Hf5W (P4/mmm) was studied in r2SCAN+SOC, where its ΔEf equals 0.14 eV/atom.
Within SevenNet-l3i5 (machine-learned potential), Na3LuBr6 (R3, #146) is found to have a ΔEf of -1.78 eV/atom.
RuCu2Ag (P3m1, #156) was studied in MS2 (remark: doubtful: it includes the strain energy of another functional's geometry), where its ΔEf equals 0.29 eV/atom.
Within hybrid DFT (HSE06), Bi2Si2O7 (C2/m, #12) is found to have a ΔEf of -2.10 eV/atom.
Within r2SCAN-L, TaPd2Ni (P4/mmm) is found to have a ΔEf of -0.18 eV/atom.
YAuOSe (P4/nmm, #129) was studied in DFT (PBEsol), where its ΔEf equals -1.88 eV/atom.
Within r2SCAN-L, KAg2SbSe4 (I-42m) is found to have a ΔEf of -0.43 eV/atom.
Ge3Si11 (R3m) was studied in WC (remark: doubtful: it includes the strain energy of another functional's geometry), where its ΔEf equals 0.01 eV/atom.
Within hybrid DFT (HSE06), RbNaOsO4 (I-4, #82) is found to have a ΔEf of -1.30 eV/atom.
PbTe3 (P4/mmm) was studied in SCAN, where its ΔEf equals -0.16 eV/atom.
MoP (P-6m2, #187) was studied in hybrid DFT (HSE06) (remark: doubtful: it includes the strain energy of another functional's geometry), where its ΔEf equals -0.74 eV/atom.
Ga2Al2TeSe5 (Cm) was studied in r2SCAN+D3(BJ), where its ΔEf equals -0.74 eV/atom.
Within rMS-RPBEl, Ca2PtO4 (Cmmm) is found to have a ΔEf of -1.87 eV/atom.
Within hybrid DFT (HSE06), Mg4ZnCdSe6 (C2/m, #12) is found to have a ΔEf of -1.11 eV/atom.
Within MS-B86bl, NiAu3Al8 (Pm-3m, #221) is found to have a ΔEf of -0.52 eV/atom.
Zr2TiN3 (Immm, #71) was studied in DFT (PBEsol), where its ΔEf equals -1.88 eV/atom.
Within DFT (LDA), Rb2ScCl5 (P4/mmm, #123) (remark: doubtful: it includes the strain energy of another functional's geometry) is found to have a ΔEf of -2.26 eV/atom.
TaNi (P4/nmm, #129) was studied in hybrid DFT (HSE06), where its ΔEf equals -0.26 eV/atom.
Within N12, Sn3Ge3Si4 (R3m, #160) is found to have a ΔEf of 0.13 eV/atom.
CaY4Se7 (Cm) was studied in DFT (PBEsol), where its ΔEf equals -1.91 eV/atom.
LaYMn2Co2P4 (C222, #21) was studied in DFT (PBEsol), where its ΔEf equals -1.08 eV/atom.
Within hybrid DFT (HSE06), TaAl3 (Pm-3m, #221) is found to have a ΔEf of -0.18 eV/atom. Measurements on TaAl3 (I4/mmm) find a formation enthalpy of -95.3 kJ/mol (298 K, Knudsen effusion mass spectrometry).
Within optPBE-vdW, Hf4Ru (I4/m, #87) is found to have a ΔEf of -0.29 eV/atom.
BaRh3Al2 (P6/mmm, #191) was studied in SevenNet-0 (machine-learned potential), where its ΔEf equals -0.78 eV/atom.